First-principles data

Compound & Symmetry & System & Functional & Remark & Formation energy [eV] \\
\hline
Sr4OCl6 & P63mc & neutral Cl vacancy (4-fold site), 44-atom cell, from the pure elements & r²SCAN+D4 & - & 5.03 \\
SnPt$_2$SSe$_5$ & P3m1 & neutral Se-on-Pt antisite (Se$_\text{Pt}$) (next to 6 Se), 36-atom cell, from the pure elements & SCAN+rVV10 & doubtful: it includes the strain energy of another functional's geometry & 2.26 \\